| Compound | Space group | Case | Method | Remark | Result |
|---|---|---|---|---|---|
| Zn5Sn | R32 | at 10 GPa | DFT (PBEsol) | - | mean density of states in a window of roughly ±0.2 eV centred on EF 0.307 states/eV per atom |
| lithium platinum germanide (LiPt2Ge) | Fm-3m | - | DFT (PBEsol) | - | mean density of states in a window of roughly ±0.2 eV centred on EF 0.539 states/eV per atom; Fermi-surface average of vF 5.857 10⁵ m/s |
| Sb | Pm-3m | - | PW91 | doubtful | mean density of states in a window of roughly ±0.2 eV centred on EF 0.498 states/eV per atom |
| In2NP | P3m1 | - | RPBE | - | mean density of states in a window of roughly ±0.2 eV centred on EF 0.116 states/eV per atom |
| Sc-Ta-Bi compound Sc3Ta3Bi2 | Amm2 | at 2 GPa | rSCAN | - | mean density of states in a window of roughly ±0.2 eV centred on EF 0.880 states/eV per atom |
| ZrCo2 | Fd-3m | - | DFT (PBEsol) | - | mean density of states in a window of roughly ±0.2 eV centred on EF 1.226 states/eV per atom |
| InGaNAs | P3m1 | +3% uniaxial strain along [0001], other dimensions held | DFT (PBEsol) | - | mean density of states in a window of roughly ±0.2 eV centred on EF 0.125 states/eV per atom; strain energy Es 8.382 meV atom⁻¹; uniaxial stress (tension positive) 4.987 GPa |
| strontium titanium niobium oxide (Sr2TiNbO6) | P4/mmm | -1.6% uniaxial strain along [100] | DFT (PBE) | - | mean density of states in a window of roughly ±0.2 eV centred on EF 0.201 states/eV per atom; strain energy Es 3.337 meV atom⁻¹; uniaxial stress (tension positive) -5.071 GPa |
| manganese aluminum gallium carbide (Mn6AlGaC2) | Fm-3m | - | optB88-vdW | - | mean density of states in a window of roughly ±0.2 eV centred on EF 0.761 states/eV per atom; spin polarization near the Fermi level -39.37 %; maximum local spin moment 1.324 Bohr magnetons |
| tin molybdenum telluride (SnMoTe4) | P2/m | - | DFT (PBE) | - | mean density of states in a window of roughly ±0.2 eV centred on EF 0.657 states/eV per atom |
| PdNi3 | P4/mmm | -3.6% uniaxial strain along [110], other dimensions held | DFT (PBE) | - | mean density of states in a window of roughly ±0.2 eV centred on EF 1.666 states/eV per atom; spin polarization near the Fermi level -77.33 %; maximum local spin moment 0.726 Bohr magnetons; strain energy Es 13.61 meV atom⁻¹; uniaxial stress (tension positive) -10.43 GPa |
| platinum nickel silicide (PtNi3Si4) | Pm | +1.5% uniaxial strain along [010] | r2SCAN meta-GGA | - | mean density of states in a window of roughly ±0.2 eV centred on EF 0.268 states/eV per atom |
| Ta3Ge4Si2 | C2 | +0.75% shear strain between [010] and [001] | LAK | - | mean density of states in a window of roughly ±0.2 eV centred on EF 0.347 states/eV per atom |
| scandium copper zinc silicide (Sc2CuZnSi4) | P-4m2 | - | DFT (PBE) | - | mean density of states in a window of roughly ±0.2 eV centred on EF 0.441 states/eV per atom |
| Pt4SiGe3 | Pm | +1% biaxial strain in the (001) plane | DFT (PBEsol) | - | mean density of states in a window of roughly ±0.2 eV centred on EF 0.246 states/eV per atom; strain energy Es 2.265 meV atom⁻¹; mean in-plane stress σ∥ (positive = tensile) 2.328 GPa |
| Pt2In | P63/mmc | at 20 GPa | DFT-LDA | - | mean density of states in a window of roughly ±0.2 eV centred on EF 0.286 states/eV per atom |